Calculated properties

With SOGGA, we obtain for orthorhombic Fe2Pd3Pt2Ni (Amm2, No. 38) ([010] axis strained uniaxially by -1.5%) (remark: doubtful) a total energy per atom referenced to zero strain of 2.839 meV per atom. Calculations on rhombohedral Cu3Ni2AgIn2 (R3m, No. 160) with HSE06 yield a density of electronic states g(E) within roughly 0.2 eV on either side of the Fermi level of 0.312 states/eV per atom. With PET-OMat-S (machine-learned potential), we obtain for rhombohedral MgCo2BiO6 (R3, No. 146) a bulk modulus K of 133 GPa. Calculations on cubic Zr2MnS4 (Fd-3m, No. 227) (magnetic moments reversed on every other (001) plane) with PBEsol yield a total magnetic moment per atom of 0.00 Bohr magnetons per atom. Calculations on hexagonal IrNi5 (P-62m, No. 189) (at p = 16 GPa) with v2-sregTM yield a density of electronic states g(E) within roughly 0.2 eV on either side of the Fermi level of 1.366 states/eV per atom, a DOS spin polarization near E_F of -54.43 % and a largest local magnetic moment (spin contribution) of 0.714 μB. With r²SCAN, we obtain for trigonal Ba3SSe2 (P-3m1, No. 164) ((11-20) biaxial strain, ε_∥ = +2%, ε_⊥ = 0) a total energy per atom referenced to zero strain of 7.586 meV per atom and a mean in-plane stress (negative in compression) of 1.748 GPa. Calculations on orthorhombic YScO3 (yttrium scandate) (Pnma, No. 62) ([001] axis strained uniaxially by -3%) with r²SCAN yield a strong-absorption edge at α = 10 × 10⁴ cm⁻¹ of 5.442 eV, a reflectance at 589 nm of 12.93 %, a real part of the complex refractive index at 589 nm of 2.123, an absorption index k at 589 nm of 0.000, a real part of the complex refractive index at 193 nm of 2.855 and an absorption index k at 193 nm of 1.000. Calculations on orthorhombic Sb2O3 (antimony trioxide) (Cmcm, No. 63) with optB88-vdW (remark: doubtful: it relaxed to a cell whose proportions differ from the given one's by over 8%) yield a formation enthalpy of -1.14 eV/atom. Experimentally, Sb2O3 (cubic, Fd-3m) has a formation enthalpy of -708.8 kJ/mol, or -1.469 eV/atom (298 K). Calculations on Hf4N3 (R-3m) (-3% biaxial strain in the (0001) plane) with PBEsol yield a mean atomic volume of 12.5 Å³/atom. Calculations on W3VTe8 (P-6m2) with rev-vdW-DF2 yield a formation enthalpy of -0.10 eV/atom. With r²SCAN, we obtain for tetragonal Ga2AlAs3 (I-4m2, No. 119) ((001) plane strained biaxially by +2.4%) a total energy per atom referenced to zero strain of 9.391 meV per atom and a mean in-plane stress (negative in compression) of 2.721 GPa. With AM05, we obtain for rhombohedral CaGa2GeO6 (R-3, No. 148) a mean atomic volume of 12.3 Å³/atom. With r²SCAN, we obtain for monoclinic Al3Ga3S6TeSe2 (Cm, No. 8) ((001) plane strained biaxially by +3%) a mean atomic volume of 24.5 Å³/atom. With SCAN, we obtain for monoclinic PbBiTe3 (P21/m, No. 11) a density of electronic states g(E) within roughly 0.2 eV on either side of the Fermi level of 0.368 states/eV per atom. Calculations on trigonal PbCd5S6 (P3m1, No. 156) with SCAN (remark: doubtful: it includes the strain energy of another functional's geometry) yield a formation enthalpy of -0.70 eV/atom. With mBJ, we obtain for tetragonal SNF (P-421c, No. 114) (at p = 1 GPa) a calculated electronic band gap of 4.97 eV. Calculations on monoclinic C10H2I2O2S2 (C2/c, No. 15) with r2SCAN+D3(BJ) yield a mean atomic volume of 16.0 Å³/atom. Calculations on tetragonal Cs3MnCl5 (I4/mcm, No. 140) with PBEsol yield a mean atomic volume of 33.6 Å³/atom. With r²SCAN, we obtain for tetragonal Cu2Al3 (I4/mmm, No. 139) a mean atomic volume of 13.7 Å³/atom. With rev-vdW-DF2, we obtain for Ti3Sn (Pm-3m) a density of electronic states g(E) within roughly 0.2 eV on either side of the Fermi level of 1.506 states/eV per atom. Calculations on an ultrathin sheet of SnTiS2Se2 with PBEsol yield a lowest zone-center optical phonon frequency (negative if imaginary) of 26.06 cm⁻¹. With BLYP, we obtain for cubic HfRuRhIn (P-43m, No. 215) ((111) biaxial strain, ε_∥ = +3%, ε_⊥ = 0) a calculated electronic band gap of 0.00 eV. Calculations on Si4NbC3N2 (R-3m) with PBEsol yield a formation enthalpy of -0.11 eV/atom. With r2SCAN0, we obtain for trigonal Ga4AlBAs6 (P3m1, No. 156) ((11-20) plane strained biaxially by -1%) a calculated E_g (direct) of 1.484 eV. With GFN1-xTB (tight binding), we obtain for tetragonal InB4N5 (I-4, No. 82) a c13 of 186.5 GPa, a c33 of 475.9 GPa, a c44 of 202.9 GPa, an isotropic Poisson ratio (VRH) of 0.244, a polycrystalline longitudinal elastic wave velocity v_l of 9.888 km s⁻¹ and a v_t (polycrystal) of 5.752 km s⁻¹. With LDA, we obtain for YFe2GeP (I4mm) (-2.4% uniaxial strain along [110]) a calculated electronic band gap of 0.00 eV. Calculations on tetragonal Sc4CoCu3 (P4/mmm, No. 123) ((001) plane strained biaxially by -2.4%) with PBEsol yield a mean atomic volume of 15.8 Å³/atom. With GFN1-xTB (tight binding), we obtain for tetragonal AuAg8 (I4/mmm, No. 139) ((001) plane strained biaxially by +1%) a mean atomic volume of 19.1 Å³/atom. Calculations on BiS2 (C2/m) (at 1 GPa) with HSE06 yield a calculated E_g (direct) of 1.945 eV. Calculations on orthorhombic Cr2NiB2 (Immm, No. 71) with MACE-MPA-0 (machine-learned potential) yield a bulk modulus K of 275 GPa. Calculations on triclinic C10H6Se2 (P-1, No. 2) ((001) plane strained biaxially by +1%) with HSEsol yield a calculated electronic band gap of 3.09 eV. With mBEEF, we obtain for cubic Kr (krypton) (Fm-3m, No. 225) (at p = 6 GPa) (remark: doubtful) a harmonic average of the effective mass of holes over crystal directions of 1.185 m_0.